First-principles data

[r2SCAN+rVV10//rev-vdW-DF2] H2(ad) → 2 H(ad) on Ru(10-15) (EtCp precoverage: 2.4 nm⁻²), 1.69 nm² cell (remark: the same calculation in rev-vdW-DF2 missed its lab check on clean surfaces' barriers; it may split as it lands): Ea from the adsorbed reactant = 0.02 eV